At the ωB97M-V//PBE0-D3(BJ) level, the gas-phase reaction SnH3(OEt) → SnH4 + MeCHO (remark: not checked against measurements) shows an enthalpy of activation at 298 K (one step) of 213.6 kJ/mol, a single-step Gibbs free energy barrier at 298 K and 1 bar of 215 kJ/mol, a single-step Gibbs free energy barrier at 500 K and 1 bar of 214 kJ/mol and a single-step Gibbs free energy barrier at 700 K and 1 bar of 214 kJ/mol.

According to rev-vdW-DF2//PBE0-D3(BJ), the gas-phase reaction cyclo[CH2CHCHCH2CHCHCHCH] → cyclo[CHCHCHCHCHCHCHCH] + H2 (remark: the same calculation in ωB97M-V missed its lab check on main-group barriers) has an activation enthalpy at 298 K (one step) of 245.5 kJ/mol.

According to PBE0-D3(BJ), the gas-phase reaction NbBr5 + NH3 → NbBr4(NH2) + HBr (remark: not checked against measurements; the barrier from the reactants' complex may be much higher) has an apparent enthalpy barrier of the single step at 298 K, relative to infinitely separated reactants of 30.2 kJ/mol and a single-step activation entropy from isolated reactants at T = 298 K, p = 1 bar of -147 J/(mol K).

According to CCSD(T)//PBE0-D3(BJ), the gas-phase reaction Bi(OMe)3 + H2O → Bi(OH)(OMe)2 + MeOH (remark: not checked against measurements; the barrier from the reactants' complex may be much higher) has an apparent enthalpy barrier of the single step at 298 K, relative to infinitely separated reactants of 20.9 kJ/mol.

At the ωB97M(2)//PBE0-D3(BJ) level, the gas-phase reaction Y(OtBu)3 → Y(OH)(OtBu)2 + Me2C=CH2 (remark: not checked against measurements) shows an enthalpy of activation at 298 K (one step) of 276.3 kJ/mol.

At the ωB97M(2)//PBE0-D3(BJ) level, the gas-phase reaction ZnMe(NEtMe) → ZnHMe + MeN=CHMe (remark: not checked against measurements) shows an enthalpy of activation at 298 K (one step) of 170.1 kJ/mol.

At the r2SCAN-D4//PBE0-D3(BJ) level, the gas-phase reaction CoCl2(tmeda) + HF → CoFCl(tmeda) + HCl (tmeda: tetramethylethylenediamine) (remark: not checked against measurements; the saddle lies below the separated products; the barrier from the reactants' complex may be much higher) shows an apparent enthalpy barrier of the single step at 298 K, relative to infinitely separated reactants of 2.9 kJ/mol.

At the PBE0-D3(BJ)//ωB97X-D3(BJ) level, the protonolysis channel of the gas-phase TiF4 + (CH3)3CNH2 reaction leading to Ti((CH3)3CNH)F3 + HF (remark: the same calculation in ωB97M-V missed its lab check on activation energies; the saddle lies below the separated products) shows an enthalpic barrier at 298 K from infinitely separated reactants along the singlet reaction path of 55.6 kJ/mol.

According to r2SCAN-D4//PBE0-D3(BJ), the gas-phase reaction Sn(OiPr)2 → Sn(OH)(OiPr) + propene (remark: not checked against measurements) has an enthalpy of activation at 298 K (one step) of 233.1 kJ/mol.

At the CCSD(T)//PBE0-D3(BJ) level, the gas-phase reaction Te(OiPr)2 + NH3 → Te(NH2)(OiPr) + iPrOH (remark: not checked against measurements; the barrier from the reactants' complex may be much higher) shows an apparent enthalpy barrier of the single step at 298 K, relative to infinitely separated reactants of 81.9 kJ/mol.

According to r2SCAN-D4//PBE0-D3(BJ), the gas-phase reaction Zr(NMe2)3(NEt2) → ZrH(NMe2)3 + EtN=CHMe (remark: not checked against measurements; the saddle lies below the separated products) has an enthalpy of activation at 298 K (one step) of 151.2 kJ/mol.

According to PBE0-D3(BJ)//ωB97X-D3(BJ), the gas-phase reaction MoCl5 + Si(NH2)(OSiH3)3 → Mo(NHSi(OSiH3)3)Cl4 + HCl (second reactant: a molecular model of an amino group on oxide; surface modeled: silicon oxynitride) (remark: not checked against measurements) has an activation enthalpy ΔH‡ at 298 K for the doublet pathway from isolated reactants of -2.1 kJ/mol.

At the r2SCAN-D4//PBE0-D3(BJ) level, the gas-phase reaction Si(NiPr2)(OMe)3 → SiH(OMe)3 + iPrN=CMe2 (remark: not checked against measurements) shows an enthalpy of activation at 298 K (one step) of 263.6 kJ/mol.

At the PW6B95-D3(BJ)//ωB97X-D3(BJ) level, the gas-phase reaction CoCp(CO) + SiF(OH)(OSiH3)2 → CoH(OSiF(OSiH3)2)Cp(CO) (second reactant: a molecular model of a silanol beside a fluoride; surface modeled: silica) (remark: not checked against measurements) shows an enthalpic barrier at 298 K from infinitely separated reactants along the triplet reaction path of 107.1 kJ/mol.

According to r2SCAN-D4//ωB97X-D3(BJ), the gas-phase reaction CH3CH2OH + cyclo[OSiH2OSiH2OSiH2OSiH2] → CH3CH2OSiH2OSiH2OSiH2OSiH2OH (second reactant: a molecular model of a siloxane ring of four Si; surface modeled: silica) (remark: not checked against measurements) has an enthalpic barrier at 298 K from infinitely separated reactants along the singlet reaction path of 78.2 kJ/mol.

According to r2SCAN-D4//PBE0-D3(BJ), the gas-phase reaction V(NEtMe)4 + H2O → V(NEtMe)3(OH) + HNEtMe (remark: not checked against measurements; the barrier from the reactants' complex may be much higher) has an apparent enthalpy barrier of the single step at 298 K, relative to infinitely separated reactants of 0.5 kJ/mol.

According to r2SCAN-D4//PBE0-D3(BJ), the gas-phase reaction AsH2(OtBu) → AsH2(OH) + Me2C=CH2 (remark: not checked against measurements) has an enthalpy of activation at 298 K (one step) of 202.1 kJ/mol.

According to CCSD(T)//PBE0-D3(BJ), the gas-phase reaction Al(OiPr)3 → Al(OH)(OiPr)2 + propene (remark: not checked against measurements) has an enthalpy of activation at 298 K (one step) of 263.6 kJ/mol.

According to ωB97M(2)//PBE0-D3(BJ), the gas-phase reaction BCl2(NiPr2) → BHCl2 + iPrN=CMe2 (remark: not checked against measurements) has an enthalpy of activation at 298 K (one step) of 209.9 kJ/mol.

At the ωB97M(2)//PBE0-D3(BJ) level, the gas-phase reaction ZrBr4 + H2O → ZrBr3(OH) + HBr (remark: not checked against measurements; the barrier from the reactants' complex may be much higher) shows an apparent enthalpy barrier of the single step at 298 K, relative to infinitely separated reactants of 24.2 kJ/mol.

According to ωB97M-V//ωB97X-D3(BJ), the exchange reaction SiBr4(g) + BH3(g) → SiHBr3(g) + BH2Br(g) (remark: not checked against measurements) has an enthalpic barrier at 298 K from infinitely separated reactants along the singlet reaction path of 56.6 kJ/mol.

At the PBE0-D3(BJ)//ωB97X-D3(BJ) level, the exchange reaction WCl6(g) + AlI3(g) → WCl5I(g) + AlClI2(g) (remark: not checked against measurements) shows an enthalpic barrier at 298 K from infinitely separated reactants along the singlet reaction path of 9.2 kJ/mol.

At the CCSD(T)//PBE0-D3(BJ) level, the gas-phase reaction S(OiPr)2 → S(OH)(OiPr) + propene (remark: not checked against measurements) shows an enthalpy of activation at 298 K (one step) of 228.9 kJ/mol.

According to ωB97M-V//ωB97X-D3(BJ), the gas-phase reaction Hf(CH3)2Cp2 + Si(OH)(OSiH3)3 → Hf(OSi(OSiH3)3)(CH3)Cp2 + CH4 (second reactant: a molecular model of a lone silanol; surface modeled: silica) (remark: not checked against measurements) has an enthalpic barrier at 298 K from infinitely separated reactants along the singlet reaction path of 0.9 kJ/mol.

According to r2SCAN-D4//ωB97X-D3(BJ), the exchange reaction SiH2I2(g) + Zn(C2H5)2(g) → SiHI2CH2CH3(g) + ZnH(C2H5)(g) (remark: not checked against measurements) has an enthalpic barrier at 298 K from infinitely separated reactants along the singlet reaction path of 101.2 kJ/mol.

At the PW6B95-D3(BJ)//ωB97X-D3(BJ) level, the gas-phase protolysis Rh(CH2CHCH2)3 + N2H4 → Rh(CH2CHCH2)2(NH2NH) + CH3CHCH2 (remark: the same calculation in ωB97M-V missed its lab check on activation energies) shows an enthalpic barrier at 298 K from infinitely separated reactants along the singlet reaction path of 66.2 kJ/mol.

At the CCSD(T)//ωB97M-V level, the gas-phase reaction AsH2Br → AsH + HBr (remark: not checked against measurements; the products need a change of spin) shows an enthalpy of activation at 298 K (one step) of 237.2 kJ/mol.

At the PBE0-D3(BJ)//ωB97X-D3(BJ) level, the gas-phase addition MoO2Br2 + CH4 → Mo(CH3O)(OH)Br2 (remark: not checked against measurements) shows an enthalpic barrier at 298 K from infinitely separated reactants along the singlet reaction path of 318.0 kJ/mol.

At the r2SCAN-D4//ωB97X-D3(BJ) level, the exchange reaction IrH(CO)4(g) + Al(CH3)3(g) → Ir(CH3)(CO)4(g) + AlH(CH3)2(g) (remark: not checked against measurements) shows an enthalpic barrier at 298 K from infinitely separated reactants along the singlet reaction path of 171.1 kJ/mol.

At the ωB97M-V//PBE0-D3(BJ) level, the gas-phase reaction BCl2(NHiPr) → BCl2(NH2) + propene (remark: not checked against measurements) shows an enthalpy of activation at 298 K (one step) of 322.9 kJ/mol, a single-step Gibbs free energy barrier at 298 K and 1 bar of 319 kJ/mol, a single-step Gibbs free energy barrier at 500 K and 1 bar of 317 kJ/mol and a single-step Gibbs free energy barrier at 700 K and 1 bar of 314 kJ/mol.

According to ωB97M-V//ωB97X-D3(BJ), the reaction of ScCl3 with HCOOH to form Sc(HCOO)Cl2 and HCl in the gas phase (remark: this method missed its lab check on activation energies; the saddle lies below the separated products) has an enthalpic barrier at 298 K from infinitely separated reactants along the singlet reaction path of -69.7 kJ/mol.

According to ωB97M-V//PBE0-D3(BJ), the gas-phase reaction ZrCl3(NHEt) → ZrCl3(NH2) + C2H4 (remark: not checked against measurements) has an enthalpy of activation at 298 K (one step) of 308.4 kJ/mol, a single-step Gibbs free energy barrier at 298 K and 1 bar of 308 kJ/mol, a single-step Gibbs free energy barrier at 500 K and 1 bar of 306 kJ/mol and a single-step Gibbs free energy barrier at 700 K and 1 bar of 304 kJ/mol.